Computed values

formula	symmetry	theory	result
Mg7In3	C2/m	r2SCAN meta-GGA	electrons per atom (filled shells, In 5s) 1.6; band centre from the Fermi level (filled shells, In 5s) -5.56 eV; electrons per atom (filled shells, In 5p) 3.3; band centre from the Fermi level (filled shells, In 5p) -2.63 eV
AgCrTeO6	Cc	r2SCAN meta-GGA	electrons per atom (filled shells, Te 5p) 1.2; band centre from the valence band top (filled shells, Te 5p) -6.14 eV; electrons per atom (filled shells, O 2p) 4.9; band centre from the valence band top (filled shells, O 2p) -3.42 eV
C18H16Cl2N2O2	P-1	r2SCAN+rVV10	electrons per atom (filled shells, N 2p) 4.1; band centre from the valence band top (filled shells, N 2p) -5.37 eV; electrons per atom (filled shells, Cl 3p) 5.1; band centre from the valence band top (filled shells, Cl 3p) -2.99 eV
C15H16N2O5S	P-1	r2SCAN+rVV10	electrons per atom (filled shells, N 2p) 3.4; band centre from the valence band top (filled shells, N 2p) -5.07 eV; electrons per atom (filled shells, S 3p) 3.7; band centre from the valence band top (filled shells, S 3p) -3.80 eV
NH4RbBr2	I41/amd	r2SCAN meta-GGA	electrons per atom (filled shells, Rb 4p) 6.0; band centre from the valence band top (filled shells, Rb 4p) -8.77 eV; electrons per atom (filled shells, N 2p) 4.2; band centre from the valence band top (filled shells, N 2p) -7.82 eV; electrons per atom (filled shells, H 1s) 0.5; band centre from the valence band top (filled shells, H 1s) -7.82 eV
BaPt2Bi2 intermetallic	P2_1/m	r2SCAN+rVV10	electrons per atom (filled shells, Bi 6p) 3.5; band centre from the Fermi level (filled shells, Bi 6p) -3.42 eV
PbZnSiO4	Pna21	r2SCAN meta-GGA	electrons per atom (filled shells, Pb 6s) 1.8; band centre from the valence band top (filled shells, Pb 6s) -5.25 eV; electrons per atom (filled shells, Pb 6p) 0.9; band centre from the valence band top (filled shells, Pb 6p) -2.87 eV; electrons per atom (filled shells, Zn 3d) 9.9; band centre from the valence band top (filled shells, Zn 3d) -4.37 eV
SrCd2Br6·8H2O	P21212	r2SCAN+rVV10	electrons per atom (filled shells, Cd 4d) 10; band centre from the valence band top (filled shells, Cd 4d) -6.90 eV; electrons per atom (filled shells, O 2p) 5.0; band centre from the valence band top (filled shells, O 2p) -4.41 eV; electrons per atom (filled shells, H 1s) 0.4; band centre from the valence band top (filled shells, H 1s) -7.30 eV
copper titanium sulfide CuTi16S32	R3m	r2SCAN meta-GGA	electrons per atom (filled shells, Cu 3d) 9.6; band centre from the Fermi level (filled shells, Cu 3d) -2.41 eV; electrons per atom (filled shells, Ti 3d) 2.6; electrons per atom (filled shells, S 3p) 4.6; band centre from the Fermi level (filled shells, S 3p) -3.29 eV
CaAgAu2Ga intermetallic	I-4m2	r2SCAN meta-GGA	electrons per atom (filled shells, Ag 4d) 9.8; band centre from the Fermi level (filled shells, Ag 4d) -4.98 eV; electrons per atom (filled shells, Au 5d) 9.7; band centre from the Fermi level (filled shells, Au 5d) -4.81 eV; electrons per atom (filled shells, Ga 4s) 1.6; band centre from the Fermi level (filled shells, Ga 4s) -6.09 eV
C22H12N2O2S	P-1	r2SCAN+rVV10	electrons per atom (filled shells, C 2p) 2.8; band centre from the valence band top (filled shells, C 2p) -4.96 eV; electrons per atom (filled shells, H 1s) 0.7; band centre from the valence band top (filled shells, H 1s) -5.79 eV; electrons per atom (filled shells, O 2p) 4.8; band centre from the valence band top (filled shells, O 2p) -4.00 eV
sodium strontium tantalum sulfide NaSr3TaS6	R-3c	r2SCAN meta-GGA	electrons per atom (filled shells, Ta 5d) 3.5; electrons per atom (filled shells, S 3p) 5.1; band centre from the valence band top (filled shells, S 3p) -1.82 eV
SrIrZnGa intermetallic	R3m	r2SCAN meta-GGA	electrons per atom (filled shells, Ir 5d) 8.5; band centre from the Fermi level (filled shells, Ir 5d) -2.36 eV; electrons per atom (filled shells, Zn 3d) 10; band centre from the Fermi level (filled shells, Zn 3d) -7.45 eV; electrons per atom (filled shells, Ga 4s) 1.4; band centre from the Fermi level (filled shells, Ga 4s) -6.97 eV
ordered Ba0.125Sr0.375Ca0.5	Pmn2_1	r2SCAN meta-GGA	electrons per atom (filled shells, Ba 5p) 6.0; band centre from the Fermi level (filled shells, Ba 5p) -14.51 eV
Mg4Pt2InGe	P-6m2	r2SCAN meta-GGA	electrons per atom (filled shells, Ge 4s) 1.7; band centre from the Fermi level (filled shells, Ge 4s) -8.92 eV; electrons per atom (filled shells, Ge 4p) 3.5; band centre from the Fermi level (filled shells, Ge 4p) -3.45 eV
potassium americium fluoride K2AmF7	C2/c	r2SCAN meta-GGA	electrons per atom (filled shells, F 2p) 5.5; band centre from the valence band top (filled shells, F 2p) -1.66 eV
TiCo4Zn intermetallic	F-43m	r2SCAN meta-GGA	electrons per atom (filled shells, Ti 3d) 3.0; band centre from the Fermi level (filled shells, Ti 3d) -2.26 eV; electrons per atom (filled shells, Co 3d) 7.8; band centre from the Fermi level (filled shells, Co 3d) -2.90 eV; electrons per atom (filled shells, Zn 3d) 10; band centre from the Fermi level (filled shells, Zn 3d) -7.45 eV
Zr3IrGa5	P-62m	r2SCAN meta-GGA	electrons per atom (filled shells, Ga 4p) 2.3; band centre from the Fermi level (filled shells, Ga 4p) -3.82 eV
copper zinc plutonium oxide CuZnPu2O8	Cmmm	r2SCAN+U	electrons per atom (filled shells, Pu 5f) 4.7; band centre from the valence band top (filled shells, Pu 5f) -1.96 eV; electrons per atom (filled shells, O 2p) 4.6; band centre from the valence band top (filled shells, O 2p) -2.91 eV
CaFe2O(BO3)2	R32	r2SCAN+U	electrons per atom (filled shells, Fe 3d) 5.7; band centre from the valence band top (filled shells, Fe 3d) -4.84 eV; electrons per atom (filled shells, B 2p) 1.0; band centre from the valence band top (filled shells, B 2p) -4.42 eV; electrons per atom (filled shells, O 2p) 5.1; band centre from the valence band top (filled shells, O 2p) -2.72 eV
MnSbS2Br	C2/m	r2SCAN+rVV10	electrons per atom (filled shells, Mn 3d) 5.3; band centre from the valence band top (filled shells, Mn 3d) -2.76 eV; electrons per atom (filled shells, Sb 5s) 1.9; band centre from the valence band top (filled shells, Sb 5s) -8.47 eV; electrons per atom (filled shells, Sb 5p) 2.3; electrons per atom (filled shells, S 3p) 4.7
Y5NiBi2 intermetallic	Pnma	r2SCAN+rVV10	electrons per atom (filled shells, Y 4d) 2.1; band centre from the Fermi level (filled shells, Y 4d) -1.82 eV; electrons per atom (filled shells, Ni 3d) 8.8; band centre from the Fermi level (filled shells, Ni 3d) -2.14 eV; electrons per atom (filled shells, Bi 6s) 1.6; band centre from the Fermi level (filled shells, Bi 6s) -11.47 eV
yttrium ruthenium germanide YRuGe	Pnma	r2SCAN meta-GGA	electrons per atom (filled shells, Y 4d) 2.1; band centre from the Fermi level (filled shells, Y 4d) -2.22 eV; electrons per atom (filled shells, Ru 4d) 7.5; band centre from the Fermi level (filled shells, Ru 4d) -1.99 eV; electrons per atom (filled shells, Ge 4s) 1.3; band centre from the Fermi level (filled shells, Ge 4s) -9.03 eV
Ni6Zn5Al intermetallic	P2/m	r2SCAN meta-GGA	electrons per atom (filled shells, Ni 3d) 9.0; band centre from the Fermi level (filled shells, Ni 3d) -1.94 eV; electrons per atom (filled shells, Zn 3d) 10; band centre from the Fermi level (filled shells, Zn 3d) -7.53 eV; electrons per atom (filled shells, Al 3p) 2.9; band centre from the Fermi level (filled shells, Al 3p) -4.38 eV
yttrium scandium sulfide Y4ScS5	I4/mmm	r2SCAN meta-GGA	electrons per atom (filled shells, Y 4d) 2.2; electrons per atom (filled shells, Sc 3d) 1.9; band centre from the Fermi level (filled shells, Sc 3d) -3.12 eV; electrons per atom (filled shells, S 3p) 4.7; band centre from the Fermi level (filled shells, S 3p) -5.59 eV
Mn4Fe3Ga2 intermetallic	P-1	r2SCAN meta-GGA	electrons per atom (filled shells, Mn 3d) 5.7; band centre from the Fermi level (filled shells, Mn 3d) -2.75 eV; electrons per atom (filled shells, Fe 3d) 6.7; band centre from the Fermi level (filled shells, Fe 3d) -2.65 eV; electrons per atom (filled shells, Ga 4s) 1.3; band centre from the Fermi level (filled shells, Ga 4s) -7.37 eV
bismuth indium chromium oxide BiIn2CrO6	R3	r2SCAN+U	electrons per atom (filled shells, Bi 6s) 1.8; band centre from the valence band top (filled shells, Bi 6s) -8.53 eV; electrons per atom (filled shells, Bi 6p) 1.3; band centre from the valence band top (filled shells, Bi 6p) -4.33 eV; electrons per atom (filled shells, In 5s) 0.6; band centre from the valence band top (filled shells, In 5s) -5.65 eV
KPu2O7	Pm	r2SCAN+U	electrons per atom (filled shells, K 3p) 6.0; band centre from the valence band top (filled shells, K 3p) -11.94 eV; electrons per atom (filled shells, Pu 6d) 1.5; band centre from the valence band top (filled shells, Pu 6d) -3.62 eV; electrons per atom (filled shells, Pu 5f) 4.7; band centre from the valence band top (filled shells, Pu 5f) -2.20 eV
lanthanum silver tin germanide La3Ag4Sn2Ge2	Immm	r2SCAN meta-GGA	electrons per atom (filled shells, Sn 5s) 1.5; band centre from the Fermi level (filled shells, Sn 5s) -7.46 eV; electrons per atom (filled shells, Sn 5p) 3.2; band centre from the Fermi level (filled shells, Sn 5p) -2.23 eV; electrons per atom (filled shells, Ge 4s) 1.4; band centre from the Fermi level (filled shells, Ge 4s) -8.46 eV
sodium palladium silicide NaPd3Si2	Imm2	r2SCAN meta-GGA	electrons per atom (filled shells, Pd 4d) 9.3; band centre from the Fermi level (filled shells, Pd 4d) -3.79 eV; electrons per atom (filled shells, Si 3p) 2.9; band centre from the Fermi level (filled shells, Si 3p) -4.12 eV
barium copper zinc silicide BaCuZnSi2	I-4m2	r2SCAN meta-GGA	electrons per atom (filled shells, Si 3p) 3.6; band centre from the Fermi level (filled shells, Si 3p) -2.64 eV
La3AuIn3 intermetallic	C2/m	r2SCAN meta-GGA	electrons per atom (filled shells, La 5d) 2.0; band centre from the Fermi level (filled shells, La 5d) -1.65 eV; electrons per atom (filled shells, La 4f) 0.1; band centre from the Fermi level (filled shells, La 4f) -1.06 eV; electrons per atom (filled shells, Au 5d) 9.5; band centre from the Fermi level (filled shells, Au 5d) -4.60 eV